DFT results

Formula, Space group, Theory, Density [g/cm³], Mean distance to the nearest neighbour [Å], Lattice constant a [Å], Lattice constant b [Å], Lattice constant c [Å], Mean distance from the Te site to its first shell of neighbours [Å]
C16H11ITe, P1, HSE06+D3, 2.100, 1.215, 4.024, 8.026, 11.27, 2.010